{"compound": "polar orthorhombic (Pca21) HfO2 with Sr on 3.12% of the cation sites and W on 3.12% of the cation sites", "system": "stress-free, one quasi-random Hf30SrWO64 cell", "method": "r2SCAN+rVV10", "Bader charge of Sr (average) [e]": 1.59, "Bader charge of Hf (average) [e]": 2.73, "Bader charge of W (average) [e]": 3.14, "Bader charge of O (average) [e]": -1.35}